Relaxed structures from a DFT study of Y on Mg's site in MgZn3Se4 (P-43m)

They can include metastable forms and reference structures, such as a clean host or a free molecule. Learned potentials proposed many of the starting structures, and made any amorphous part.

A periodic cell (Mg5Se24YZn18, charge +1), relaxed in r2SCAN:
48
Lattice="-5.7376 -5.7376 5.7376 -5.7376 5.7376 5.7376 -5.7376 0 -11.4751" pbc="T T T"
Se -10.013 -1.461 -7.196
Se -7.182 1.468 -7.227
Zn -8.529 -2.8 -5.767
Mg -5.715 0.013 -5.75
Y -11.477 -5.718 -5.732
Zn -8.546 2.827 -5.71
Se -12.923 -1.46 -4.287
Se -7.171 -1.437 -4.27
Se -9.993 1.47 -4.277
Se -9.896 -4.164 -4.185
Se -13.029 4.174 -4.182
Zn -14.293 0.03 -2.916
Zn -8.587 0.008 -2.874
Zn -2.917 -0.012 -2.94
Zn -11.474 -2.799 -2.824
Zn -11.423 2.825 -2.827
Se -7.185 -4.247 -1.466
Se -4.263 -1.456 -1.486
Se -9.987 -1.433 -1.458
Se -12.933 1.461 -1.459
Se -7.202 1.487 -1.485
Se -9.994 4.274 -1.472
Zn -8.591 -2.856 -0.013
Mg -11.455 0.011 0.019
Mg -5.739 0.015 -0.034
Zn -8.6 2.863 -0.009
Se -10.009 -4.239 1.439
Se -7.2 -1.437 1.439
Se -4.261 1.47 1.441
Se -12.933 -1.463 1.464
Se -9.992 1.483 1.468
Se -7.209 4.278 1.452
Zn -5.709 -2.805 2.802
Zn -5.769 2.84 2.807
Zn -11.469 -2.87 2.863
Zn -14.28 -0.027 2.917
Zn -8.601 0.002 2.852
Zn -2.913 0.033 2.906
Zn -11.463 2.869 2.854
Se -7.29 -4.163 4.163
Se -10.019 -1.441 4.249
Se -7.204 1.478 4.255
Zn -8.651 -2.798 5.742
Mg -11.481 0.006 5.728
Mg -5.736 0.025 5.729
Zn -8.658 2.831 5.693
Se -10.015 1.46 7.205
Se -9.918 -1.551 9.919

A periodic cell (Mg5Se24YZn18, charge -1), relaxed in r2SCAN:
48
Lattice="-5.7376 -5.7376 5.7376 -5.7376 5.7376 5.7376 -5.7376 0 -11.4751" pbc="T T T"
Se -7.202 -1.441 -10.007
Se -7.133 1.537 -7.217
Zn -9.213 -3.422 -6.298
Mg -5.828 -0.045 -5.702
Zn -8.558 2.84 -5.714
Se -12.829 -1.513 -4.381
Se -7.295 -1.525 -4.324
Se -9.979 1.506 -4.252
Se -9.88 -4.217 -3.99
Zn -14.192 -0.017 -2.993
Zn -3.046 -0.029 -2.954
Zn -5.832 -2.788 -2.89
Zn -8.516 -0.012 -2.91
Zn -11.439 2.905 -2.872
Zn -11.408 -2.752 -2.785
Se -15.61 -1.559 -1.6
Se -4.332 -1.457 -1.46
Se -12.861 1.437 -1.531
Se -7.199 1.498 -1.459
Se -7.191 -4.214 -1.386
Se -9.968 -1.359 -1.416
Se -10.014 4.269 -1.413
Mg -5.816 -0.029 0.042
Zn -8.617 2.852 0.018
Zn -8.573 -2.754 0.066
Mg -11.465 0.053 0.054
Se -10.08 -4.234 1.391
Se -4.289 1.532 1.374
Se -12.948 -1.439 1.495
Se -10.023 1.523 1.518
Se -7.236 4.297 1.474
Se -7.151 -1.505 1.552
Zn -8.558 -0.002 2.787
Zn -2.825 0.177 2.802
Zn -5.758 2.85 2.818
Zn -11.466 -2.868 2.875
Zn -14.263 -0.032 3.032
Zn -5.17 -3.416 3.469
Se -7.483 -4.205 4.118
Se -10.053 -1.376 4.228
Se -4.188 -1.195 4.182
Se -7.217 1.518 4.248
Y -5.61 -5.509 5.598
Zn -8.682 -2.764 5.683
Mg -5.686 0.082 5.686
Zn -8.609 2.923 5.695
Mg -11.486 0.036 5.769
Se -9.906 1.433 7.138

A periodic cell (Mg5Se24YZn18, charge -3), relaxed in r2SCAN with forces of up to 0.24 eV/Å left:
48
Lattice="-5.7376 -5.7376 5.7376 -5.7376 5.7376 5.7376 -5.7376 0 -11.4751" pbc="T T T"
Se -7.137 1.632 -7.138
Zn -9.28 -3.363 -6.321
Mg -5.871 -0.021 -5.714
Zn -8.63 2.894 -5.712
Se -12.743 -1.422 -4.351
Se -12.778 3.988 -4.362
Se -7.249 -1.527 -4.269
Se -9.947 1.394 -4.308
Se -9.835 -4.131 -3.938
Zn -14.234 -0.068 -2.974
Zn -8.505 -0.015 -2.894
Zn -3.078 0.038 -2.905
Zn -11.395 2.715 -2.865
Zn -5.798 -2.783 -2.818
Zn -11.407 -2.7 -2.732
Se -12.911 1.398 -1.482
Se -7.251 1.538 -1.48
Se -4.306 -1.444 -1.379
Se -10.074 4.25 -1.43
Se -7.197 -4.219 -1.343
Se -9.94 -1.325 -1.35
Mg -5.858 0.039 0.044
Zn -8.65 2.884 0.03
Zn -8.597 -2.784 0.116
Mg -11.497 0.051 0.097
Se -4.603 1.724 1.349
Se -10.157 -4.219 1.416
Se -7.178 -1.472 1.519
Se -13.012 -1.407 1.521
Se -10.043 1.539 1.529
Se -7.346 4.37 1.482
Zn -2.436 0.365 2.363
Zn -8.662 -0.072 2.816
Zn -11.48 -2.763 2.919
Zn -5.892 2.952 2.895
Zn -14.307 -0.002 3.058
Zn -5.195 -3.299 3.442
Se -3.934 -1.093 3.927
Se -7.521 -4.023 3.976
Se -7.248 1.431 4.23
Se -10.032 -1.428 4.259
Mg -5.561 -0.024 5.496
Y -5.823 -5.342 5.718
Mg -11.472 -0.048 5.734
Zn -8.611 2.776 5.722
Zn -8.012 -3.6 6.459
Se -9.967 1.382 7.172
Se -9.966 -1.483 9.936

A periodic cell (Mg5Se24YZn18, charge -2, atomic moments summing to 0.6 μB), relaxed in r2SCAN with forces of up to 0.23 eV/Å left:
48
Lattice="-5.7376 -5.7376 5.7376 -5.7376 5.7376 5.7376 -5.7376 0 -11.4751" pbc="T T T"
Se -9.881 -1.178 -7.264
Se -7.182 1.593 -7.213
Zn -9.271 -3.468 -6.263
Mg -11.411 0.103 -5.795
Mg -5.888 -0.026 -5.733
Zn -8.597 2.921 -5.71
Se -7.283 -1.521 -4.294
Se -12.791 -1.4 -4.278
Se -9.97 1.522 -4.246
Se -12.961 4.218 -4.225
Se -9.875 -4.207 -3.953
Zn -3.063 -0.076 -3.062
Zn -5.818 -2.784 -2.867
Zn -14.254 -0.002 -2.919
Zn -8.519 -0.007 -2.903
Zn -11.397 -2.731 -2.768
Zn -11.445 2.864 -2.837
Se -4.307 -1.433 -1.457
Se -12.885 1.444 -1.466
Se -7.207 1.522 -1.49
Se -7.166 -4.233 -1.372
Se -9.941 -1.354 -1.383
Se -10.03 4.265 -1.394
Mg -5.817 0.024 0.012
Zn -8.636 2.817 0.023
Zn -8.561 -2.782 0.084
Mg -11.462 0.049 0.073
Se -10.136 -4.234 1.357
Se -4.354 1.546 1.424
Se -7.233 4.266 1.423
Se -12.933 -1.425 1.528
Se -7.155 -1.448 1.5
Se -10.025 1.505 1.55
Zn -8.614 -0.08 2.847
Zn -2.82 0.199 2.763
Zn -11.399 -2.802 2.923
Zn -5.778 2.888 2.872
Zn -14.269 -0.03 3.045
Zn -5.144 -3.383 3.44
Se -7.486 -4.122 3.779
Se -7.235 1.502 4.246
Se -9.929 -1.5 4.338
Y -5.887 -5.322 5.663
Mg -11.421 -0.029 5.718
Zn -8.604 2.897 5.702
Zn -8.173 -3.237 6.002
Se -9.917 1.43 7.132
Se -9.972 -1.478 9.959

A periodic cell (Mg5Se24YZn18, atomic moments summing to 0.6 μB), relaxed in r2SCAN:
48
Lattice="-5.7376 -5.7376 5.7376 -5.7376 5.7376 5.7376 -5.7376 0 -11.4751" pbc="T T T"
Se -7.128 1.396 -7.253
Zn -8.548 -2.826 -5.778
Mg -5.683 -0.034 -5.763
Zn -8.516 2.673 -5.696
Se -7.171 -1.433 -4.266
Se -9.996 1.405 -4.248
Se -9.892 -4.115 -4.13
Zn -2.899 -0.002 -2.944
Zn -11.417 2.9 -2.915
Zn -11.546 -2.753 -2.848
Zn -8.589 -0.017 -2.844
Zn -14.629 0.206 -2.582
Se -7.164 -4.246 -1.465
Se -4.238 -1.463 -1.523
Se -12.859 1.548 -1.475
Se -7.192 1.48 -1.485
Se -9.941 4.274 -1.499
Se -10.002 -1.448 -1.444
Y -16.902 0.178 -0.306
Mg -5.731 -0.026 -0.07
Zn -8.591 -2.861 -0.017
Mg -11.466 0.032 -0.006
Zn -8.585 2.868 -0.01
Se -10.011 -4.251 1.423
Se -12.942 -1.483 1.423
Se -7.21 -1.435 1.427
Se -4.241 1.398 1.386
Se -9.993 1.484 1.456
Se -7.174 4.261 1.468
Zn -11.473 -2.87 2.848
Zn -5.7 -2.824 2.805
Zn -8.634 -0.02 2.843
Zn -2.829 -0.035 2.817
Zn -5.787 2.69 2.777
Zn -11.457 2.878 2.844
Zn -14.253 -0.004 2.889
Se -7.341 -4.115 4.153
Se -4.184 3.864 4.185
Se -10.041 -1.453 4.253
Se -4.255 -1.449 4.253
Se -7.229 1.403 4.252
Mg -11.457 0.023 5.743
Zn -8.561 2.894 5.676
Zn -8.637 -2.76 5.804
Mg -5.765 -0.038 5.761
Se -9.996 1.548 7.128
Se -7.117 4.302 7.114
Se -7.308 -1.353 7.3

A periodic cell (Mg5Se24YZn18, charge -1), relaxed in r2SCAN with forces of up to 0.30 eV/Å left:
48
Lattice="-5.7376 -5.7376 5.7376 -5.7376 5.7376 5.7376 -5.7376 0 -11.4751" pbc="T T T"
Se -7.2 -1.46 -9.985
Zn -8.537 0.178 -8.658
Se -9.902 -1.176 -7.27
Se -7.118 1.549 -7.204
Zn -9.318 -3.49 -6.448
Mg -11.405 0.081 -5.753
Mg -5.831 -0.045 -5.683
Zn -8.544 2.838 -5.69
Se -12.829 -1.514 -4.355
Se -7.274 -1.513 -4.282
Se -9.959 1.503 -4.222
Se -9.854 -4.186 -4.004
Zn -3.066 -0.053 -2.955
Zn -14.193 -0.016 -2.971
Zn -5.826 -2.804 -2.872
Zn -8.496 -0.013 -2.868
Zn -11.425 2.9 -2.851
Zn -11.376 -2.753 -2.766
Zn -5.73 2.869 -2.836
Se -15.592 -1.581 -1.592
Se -12.863 1.447 -1.519
Se -7.197 -4.226 -1.379
Se -4.328 -1.472 -1.439
Se -9.944 -1.363 -1.37
Se -7.181 1.49 -1.418
Se -10.01 4.27 -1.389
Zn -8.612 2.849 0.035
Zn -8.558 -2.789 0.096
Mg -5.788 -0.035 0.075
Mg -11.471 0.058 0.068
Se -10.088 -4.235 1.414
Se -4.277 1.535 1.406
Se -12.94 -1.44 1.519
Se -10.002 1.505 1.538
Se -7.231 4.294 1.493
Se -7.111 -1.541 1.597
Zn -8.541 -0.017 2.823
Zn -5.754 2.846 2.839
Zn -14.287 -0.028 3.031
Zn -5.341 -3.25 3.343
Se -7.539 -4.201 4.123
Se -10.051 -1.374 4.248
Se -7.199 1.506 4.271
Y -5.629 -5.484 5.584
Zn -8.689 -2.752 5.713
Zn -8.601 2.904 5.71
Mg -11.488 0.038 5.78
Se -9.913 1.434 7.153

A periodic cell (Mg5Se24YZn18, atomic moments summing to 0.5 μB), relaxed in r2SCAN:
48
Lattice="-5.7376 -5.7376 5.7376 -5.7376 5.7376 5.7376 -5.7376 0 -11.4751" pbc="T T T"
Se -7.169 1.476 -7.214
Y -11.219 -5.418 -5.987
Zn -8.758 -2.974 -5.857
Mg -11.439 0.035 -5.766
Mg -5.778 -0.043 -5.742
Zn -8.548 2.812 -5.7
Se -12.899 -1.463 -4.308
Se -7.263 -1.526 -4.325
Se -9.988 1.471 -4.26
Se -9.889 -4.183 -3.99
Zn -3.003 -0.06 -2.958
Zn -5.777 -2.87 -2.899
Zn -14.294 0.032 -2.903
Zn -8.579 -0.031 -2.89
Zn -11.457 2.906 -2.905
Zn -5.739 2.861 -2.865
Zn -11.481 -2.765 -2.768
Se -4.309 -1.491 -1.485
Se -12.9 1.485 -1.506
Se -7.204 1.461 -1.479
Se -7.178 -4.245 -1.41
Se -9.98 -1.405 -1.405
Se -10.004 4.244 -1.44
Zn -8.588 -2.842 0.042
Mg -11.474 0.05 0.025
Mg -5.768 -0.031 -0.006
Zn -8.6 2.847 0
Se -10.067 -4.261 1.413
Se -4.281 1.469 1.406
Se -12.939 -1.453 1.477
Se -7.158 -1.502 1.523
Se -9.991 1.48 1.49
Se -7.211 4.271 1.466
Zn -2.817 0.066 2.799
Zn -5.777 2.793 2.815
Zn -8.591 -0.02 2.851
Zn -5.632 -2.952 3.007
Zn -14.261 -0.059 3.004
Se -7.473 -4.185 4.14
Se -4.147 4.112 4.141
Se -4.218 -1.354 4.212
Se -10.057 -1.413 4.254
Se -7.216 1.469 4.264
Zn -8.689 -2.774 5.746
Zn -8.582 2.911 5.714
Mg -11.463 0.036 5.78
Se -7.133 4.341 7.128
Se -9.953 1.494 7.19

A periodic cell (Mg11Se48YZn36, charge +1), relaxed in r2SCAN:
96
Lattice="5.7376 11.4751 5.7376 5.7376 5.7376 -11.4751 -5.7376 11.4751 -5.7376" pbc="T T T"
Y 0.007 17.216 -17.196
Zn 2.875 11.472 -14.334
Zn 0.035 14.291 -14.273
Se 1.476 15.749 -12.929
Se 4.271 24.416 -12.939
Mg 0.007 11.479 -11.469
Zn -2.864 14.347 -11.468
Zn 2.874 14.335 -11.464
Mg -0.002 17.21 -11.458
Zn 2.869 20.082 -11.458
Mg 5.741 22.943 -11.469
Zn 2.816 8.665 -11.436
Se 4.271 10.021 -10.002
Se 1.47 12.943 -10.008
Se -1.472 15.74 -10.001
Se 4.269 15.74 -10.007
Se 1.468 18.68 -10.006
Se 4.269 21.487 -10
Se 7.209 24.422 -10.001
Zn -2.806 11.507 -8.661
Zn 8.551 17.19 -8.659
Zn 0.004 8.609 -8.599
Zn 2.862 11.485 -8.601
Zn 0.012 14.347 -8.615
Zn 5.725 14.334 -8.612
Zn 2.866 17.205 -8.614
Zn 5.724 20.079 -8.605
Zn 2.86 22.937 -8.604
Zn 2.809 5.767 -8.537
Zn 5.706 8.667 -8.542
Se 4.268 7.206 -7.192
Se 1.474 10.003 -7.21
Se 7.212 10.024 -7.184
Se -1.453 12.945 -7.207
Se 4.269 12.942 -7.206
Se 1.475 15.736 -7.213
Se 7.199 15.742 -7.209
Se 4.27 18.672 -7.211
Se 1.464 21.476 -7.205
Se 7.195 21.491 -7.211
Se 4.258 24.404 -7.187
Zn 8.545 14.285 -5.764
Zn -2.802 14.408 -5.772
Mg 0.014 17.214 -5.758
Zn 2.877 20.08 -5.755
Mg 0.003 5.743 -5.728
Zn -2.801 8.554 -5.7
Zn 2.86 8.608 -5.727
Mg 0.017 11.472 -5.739
Mg 5.716 11.475 -5.724
Zn 2.866 14.337 -5.741
Mg 5.728 17.208 -5.736
Se 1.468 7.205 -4.268
Se -1.454 10.012 -4.262
Se 4.261 9.998 -4.263
Se 1.468 12.942 -4.269
Se 7.184 12.933 -4.251
Se 4.267 15.739 -4.271
Se -1.446 15.763 -4.262
Se 1.484 18.671 -4.289
Se 7.202 18.678 -4.266
Se 4.286 21.474 -4.282
Se -4.176 13.045 -4.178
Se 9.917 15.654 -4.172
Zn 0.039 2.929 -2.92
Zn 2.876 5.749 -2.876
Zn 0.011 8.598 -2.864
Zn 5.733 8.6 -2.87
Zn 2.86 11.466 -2.87
Zn 0.017 14.345 -2.868
Zn 5.717 14.342 -2.859
Zn 2.869 17.201 -2.875
Zn -0.03 20.023 -2.927
Zn -2.806 11.453 -2.806
Se 1.56 21.393 -1.555
Se 1.473 4.285 -1.467
Se -1.471 7.209 -1.471
Se 4.269 7.205 -1.468
Se 1.467 10.002 -1.468
Se 4.261 12.934 -1.466
Se 1.473 15.75 -1.467
Se 4.285 18.667 -1.477
Se -1.45 12.958 -1.45
Se 7.189 15.734 -1.447
Mg 0 5.755 0.001
Zn 2.862 8.597 -0.012
Mg 0.003 11.462 0.003
Mg 5.737 11.471 -0.008
Zn 2.869 14.342 -0.011
Se 1.472 7.208 1.472
Se 4.264 10.006 1.464
Se 7.207 12.941 1.466
Se 1.455 12.956 1.456
Se 4.261 15.755 1.461
Zn 2.863 5.735 2.864
Se 4.192 13.032 4.192

A periodic cell (Mg5Se24YZn18, charge +1), relaxed in HSE06 with forces of up to 0.15 eV/Å left:
48
Lattice="-5.7376 -5.7376 5.7376 -5.7376 5.7376 5.7376 -5.7376 0 -11.4751" pbc="T T T"
Se -7.178 1.463 -7.222
Zn -8.536 -2.802 -5.764
Mg -5.715 0.011 -5.749
Zn -8.549 2.83 -5.714
Se -7.171 -1.435 -4.273
Se -9.998 1.468 -4.282
Se -9.911 -4.175 -4.194
Zn -14.29 0.031 -2.916
Zn -8.588 0.011 -2.874
Zn -2.916 -0.017 -2.936
Zn -11.477 -2.8 -2.824
Zn -11.428 2.824 -2.827
Se -7.18 -4.245 -1.462
Se -4.267 -1.454 -1.476
Se -9.991 -1.431 -1.458
Se -12.931 1.457 -1.451
Se -7.196 1.484 -1.482
Se -9.996 4.278 -1.471
Zn -8.593 -2.853 -0.011
Mg -11.455 0.01 0.019
Mg -5.739 0.016 -0.034
Zn -8.598 2.863 -0.01
Se -10.011 -4.244 1.44
Se -7.199 -1.431 1.438
Se -4.264 1.462 1.436
Se -12.93 -1.458 1.458
Se -9.998 1.482 1.461
Se -7.2 4.279 1.45
Zn -5.711 -2.803 2.804
Zn -5.768 2.831 2.809
Zn -11.468 -2.864 2.864
Zn -14.278 -0.021 2.915
Zn -8.602 0.009 2.852
Zn -2.911 0.034 2.903
Zn -11.46 2.874 2.854
Se -7.28 -4.176 4.174
Se -4.277 -1.459 4.279
Se -10.019 -1.434 4.253
Se -7.196 1.468 4.261
Y -5.739 -5.72 5.74
Zn -8.654 -2.803 5.743
Mg -11.481 0.008 5.728
Mg -5.732 0.022 5.728
Zn -8.65 2.828 5.691
Se -7.183 -1.459 7.181
Se -10.016 1.46 7.202
Se -7.28 4.186 7.281
Se -9.931 -1.539 9.925

A periodic cell (Mg5Se24YZn18, net moment 1 μB), relaxed in HSE06 with forces of up to 0.13 eV/Å left:
48
Lattice="-5.7376 -5.7376 5.7376 -5.7376 5.7376 5.7376 -5.7376 0 -11.4751" pbc="T T T"
Se -7.129 1.394 -7.246
Zn -8.552 -2.83 -5.779
Mg -5.683 -0.031 -5.759
Zn -8.518 2.685 -5.698
Se -7.171 -1.436 -4.274
Se -9.997 1.396 -4.258
Se -9.908 -4.127 -4.142
Zn -11.556 -2.756 -2.856
Zn -2.893 -0.002 -2.94
Zn -11.412 2.898 -2.925
Zn -8.591 -0.022 -2.846
Zn -14.63 0.228 -2.576
Se -7.165 -4.248 -1.469
Se -4.241 -1.459 -1.514
Se -12.85 1.547 -1.471
Se -7.187 1.474 -1.487
Se -9.951 4.274 -1.491
Se -10.01 -1.453 -1.448
Y -16.921 0.166 -0.287
Mg -5.732 -0.024 -0.068
Zn -8.592 -2.857 -0.018
Mg -11.464 0.028 -0.009
Zn -8.578 2.868 -0.012
Se -10.01 -4.252 1.424
Se -12.938 -1.474 1.419
Se -7.203 -1.435 1.429
Se -4.242 1.397 1.38
Se -9.993 1.478 1.448
Se -7.165 4.263 1.463
Zn -11.473 -2.864 2.847
Zn -5.698 -2.828 2.811
Zn -8.634 -0.024 2.845
Zn -2.829 -0.028 2.815
Zn -5.786 2.687 2.778
Zn -11.454 2.878 2.84
Zn -14.265 -0.005 2.888
Se -7.329 -4.128 4.169
Se -4.193 3.892 4.188
Se -10.04 -1.456 4.26
Se -4.258 -1.439 4.256
Se -7.221 1.391 4.257
Mg -11.459 0.022 5.737
Zn -8.55 2.893 5.676
Zn -8.627 -2.758 5.809
Mg -5.768 -0.046 5.766
Se -9.999 1.544 7.121
Se -7.107 4.313 7.106
Se -7.311 -1.343 7.302

A periodic cell (Mg5Se24YZn18, charge -1), relaxed in HSE06:
48
Lattice="-5.7376 -5.7376 5.7376 -5.7376 5.7376 5.7376 -5.7376 0 -11.4751" pbc="T T T"
Se -7.192 -1.43 -10.019
Se -7.132 1.531 -7.212
Zn -9.197 -3.414 -6.293
Mg -5.836 -0.047 -5.691
Zn -8.559 2.844 -5.716
Se -7.309 -1.536 -4.336
Se -9.982 1.501 -4.255
Se -9.88 -4.225 -3.996
Zn -14.198 -0.011 -2.985
Zn -3.044 -0.039 -2.961
Zn -5.833 -2.784 -2.896
Zn -8.514 -0.014 -2.91
Zn -11.436 2.913 -2.874
Zn -11.413 -2.754 -2.788
Se -4.341 -1.45 -1.451
Se -12.848 1.437 -1.528
Se -7.192 1.495 -1.457
Se -7.19 -4.21 -1.388
Se -9.972 -1.359 -1.416
Se -10.023 4.276 -1.399
Zn -8.62 2.846 0.018
Zn -8.57 -2.751 0.072
Mg -5.824 -0.03 0.051
Mg -11.46 0.054 0.055
Se -10.081 -4.235 1.39
Se -4.289 1.529 1.368
Se -12.942 -1.433 1.486
Se -10.028 1.519 1.518
Se -7.227 4.293 1.465
Se -7.134 -1.518 1.567
Zn -8.557 -0.006 2.784
Zn -2.821 0.175 2.796
Zn -5.759 2.841 2.821
Zn -11.466 -2.859 2.874
Zn -14.261 -0.039 3.035
Zn -5.173 -3.41 3.456
Se -7.475 -4.216 4.117
Se -10.055 -1.366 4.232
Se -4.19 -1.195 4.186
Se -7.218 1.505 4.253
Y -5.613 -5.502 5.602
Zn -8.679 -2.762 5.677
Mg -5.687 0.081 5.688
Zn -8.605 2.926 5.692
Mg -11.49 0.039 5.766
Se -7.097 -1.503 7.097
Se -9.908 1.432 7.128
Se -9.887 -1.549 9.885

A periodic cell (Mg5Se24YZn18, charge -3), relaxed in HSE06:
48
Lattice="-5.7376 -5.7376 5.7376 -5.7376 5.7376 5.7376 -5.7376 0 -11.4751" pbc="T T T"
Se -7.135 1.625 -7.133
Zn -9.266 -3.348 -6.312
Mg -5.874 -0.026 -5.706
Zn -8.639 2.902 -5.719
Se -12.741 -1.405 -4.359
Se -12.753 4.006 -4.382
Se -7.265 -1.545 -4.291
Se -9.947 1.386 -4.311
Se -9.849 -4.146 -3.953
Zn -14.239 -0.063 -2.966
Zn -8.502 -0.026 -2.897
Zn -3.077 0.04 -2.899
Zn -11.396 2.715 -2.865
Zn -5.806 -2.779 -2.823
Zn -11.41 -2.701 -2.742
Se -12.905 1.395 -1.472
Se -7.242 1.534 -1.486
Se -4.316 -1.443 -1.371
Se -10.076 4.251 -1.421
Se -7.194 -4.218 -1.339
Se -9.944 -1.325 -1.35
Mg -5.87 0.028 0.046
Zn -8.646 2.87 0.032
Zn -8.595 -2.783 0.121
Mg -11.493 0.048 0.102
Se -4.613 1.719 1.336
Se -10.154 -4.222 1.414
Se -7.162 -1.487 1.539
Se -13.005 -1.412 1.514
Se -10.051 1.537 1.53
Se -7.341 4.372 1.48
Zn -2.425 0.364 2.361
Zn -8.665 -0.081 2.815
Zn -11.465 -2.761 2.922
Zn -5.891 2.95 2.905
Zn -14.303 -0.006 3.057
Zn -5.199 -3.287 3.432
Se -3.932 -1.089 3.924
Se -7.509 -4.024 3.987
Se -7.256 1.422 4.23
Se -10.005 -1.448 4.284
Mg -5.56 -0.018 5.49
Y -5.836 -5.32 5.719
Mg -11.468 -0.057 5.726
Zn -8.609 2.787 5.723
Zn -8.032 -3.572 6.447
Se -9.971 1.377 7.164
Se -9.995 -1.451 9.957

A periodic cell (Mg5Se24YZn18, charge -2, net moment 1 μB), relaxed in HSE06:
48
Lattice="-5.7376 -5.7376 5.7376 -5.7376 5.7376 5.7376 -5.7376 0 -11.4751" pbc="T T T"
Se -9.881 -1.175 -7.263
Se -7.175 1.583 -7.214
Zn -9.26 -3.452 -6.25
Mg -11.413 0.106 -5.795
Mg -5.894 -0.029 -5.724
Zn -8.603 2.91 -5.718
Se -7.299 -1.535 -4.311
Se -12.801 -1.384 -4.282
Se -9.973 1.511 -4.246
Se -12.935 4.24 -4.25
Se -9.889 -4.229 -3.96
Zn -3.061 -0.074 -3.054
Zn -5.824 -2.787 -2.873
Zn -14.265 0.009 -2.906
Zn -8.517 -0.01 -2.903
Zn -11.405 -2.73 -2.782
Zn -11.443 2.874 -2.843
Se -4.315 -1.435 -1.451
Se -12.876 1.448 -1.461
Se -7.195 1.52 -1.491
Se -7.165 -4.232 -1.364
Se -9.951 -1.352 -1.386
Se -10.038 4.273 -1.385
Mg -5.828 0.01 0.014
Zn -8.631 2.814 0.018
Zn -8.559 -2.773 0.091
Mg -11.461 0.049 0.078
Se -10.131 -4.235 1.353
Se -4.364 1.537 1.414
Se -7.228 4.271 1.418
Se -7.138 -1.464 1.524
Se -12.933 -1.435 1.515
Se -10.026 1.505 1.547
Zn -2.81 0.199 2.75
Zn -8.611 -0.081 2.848
Zn -11.392 -2.801 2.922
Zn -5.775 2.892 2.875
Zn -14.262 -0.037 3.045
Zn -5.149 -3.377 3.431
Se -7.481 -4.126 3.807
Se -7.234 1.497 4.247
Se -9.914 -1.51 4.347
Y -5.878 -5.31 5.657
Mg -11.419 -0.038 5.71
Zn -8.6 2.899 5.703
Zn -8.185 -3.225 6.01
Se -9.923 1.424 7.122
Se -9.993 -1.453 9.978

A periodic cell (Mg5Se24YZn18, charge +1), relaxed in DD-RSH-CAM:
48
Lattice="-5.7376 -5.7376 5.7376 -5.7376 5.7376 5.7376 -5.7376 0 -11.4751" pbc="T T T"
Se -10.02 -1.453 -7.19
Se -7.171 1.459 -7.217
Zn -8.529 -2.798 -5.767
Mg -5.715 0.008 -5.751
Y -11.477 -5.723 -5.732
Zn -8.547 2.829 -5.71
Se -12.917 -1.452 -4.294
Se -7.165 -1.429 -4.276
Se -10.003 1.461 -4.287
Se -9.906 -4.173 -4.195
Se -13.022 4.182 -4.188
Zn -14.293 0.034 -2.916
Zn -8.587 0.011 -2.874
Zn -2.917 -0.008 -2.94
Zn -11.474 -2.797 -2.824
Zn -11.423 2.827 -2.827
Se -7.174 -4.256 -1.455
Se -9.993 -1.425 -1.452
Se -4.269 -1.448 -1.48
Se -7.192 1.478 -1.475
Se -10 4.282 -1.466
Se -12.923 1.452 -1.449
Zn -8.591 -2.854 -0.013
Mg -11.455 0.006 0.019
Mg -5.739 0.011 -0.035
Zn -8.6 2.864 -0.01
Se -10.019 -4.248 1.429
Se -7.194 -1.429 1.433
Se -4.271 1.461 1.43
Se -7.202 4.286 1.446
Se -12.926 -1.455 1.458
Se -10.002 1.474 1.457
Zn -5.709 -2.803 2.802
Zn -5.769 2.842 2.807
Zn -11.468 -2.868 2.863
Zn -14.28 -0.023 2.917
Zn -8.601 0.005 2.852
Zn -2.913 0.036 2.906
Zn -11.463 2.871 2.854
Se -7.28 -4.172 4.174
Se -10.025 -1.433 4.255
Se -7.194 1.469 4.265
Zn -8.651 -2.796 5.742
Mg -11.481 0.001 5.728
Mg -5.736 0.02 5.729
Zn -8.658 2.833 5.692
Se -10.025 1.451 7.194
Se -9.924 -1.543 9.925

A periodic cell (Mg5Se24YZn18, net moment 1 μB), relaxed in DD-RSH-CAM with forces of up to 0.14 eV/Å left:
48
Lattice="-5.7376 -5.7376 5.7376 -5.7376 5.7376 5.7376 -5.7376 0 -11.4751" pbc="T T T"
Se -7.12 1.385 -7.243
Zn -8.552 -2.834 -5.784
Mg -5.682 -0.033 -5.76
Zn -8.513 2.68 -5.7
Se -7.166 -1.432 -4.283
Se -10.003 1.39 -4.265
Se -9.908 -4.123 -4.133
Zn -11.56 -2.75 -2.853
Zn -2.897 0 -2.942
Zn -11.413 2.896 -2.926
Zn -8.591 -0.022 -2.846
Zn -14.619 0.231 -2.585
Se -7.159 -4.253 -1.461
Se -4.246 -1.456 -1.506
Se -12.837 1.536 -1.465
Se -7.182 1.469 -1.482
Se -9.958 4.277 -1.486
Se -10.015 -1.447 -1.441
Y -16.934 0.166 -0.274
Mg -5.733 -0.026 -0.069
Zn -8.591 -2.857 -0.018
Mg -11.461 0.026 -0.007
Zn -8.577 2.868 -0.01
Se -10.018 -4.257 1.417
Se -12.935 -1.466 1.411
Se -7.194 -1.431 1.425
Se -4.246 1.389 1.371
Se -9.999 1.473 1.444
Se -7.159 4.271 1.46
Zn -11.475 -2.863 2.845
Zn -5.693 -2.831 2.81
Zn -8.634 -0.023 2.845
Zn -2.833 -0.025 2.819
Zn -5.785 2.683 2.773
Zn -11.455 2.878 2.84
Zn -14.263 -0.004 2.893
Se -7.337 -4.123 4.168
Se -4.185 3.896 4.18
Se -10.048 -1.451 4.264
Se -4.267 -1.431 4.265
Se -7.215 1.385 4.263
Mg -11.46 0.02 5.735
Zn -8.548 2.89 5.677
Zn -8.631 -2.753 5.812
Mg -5.77 -0.044 5.767
Se -10.004 1.531 7.11
Se -7.107 4.317 7.106
Se -7.309 -1.33 7.299
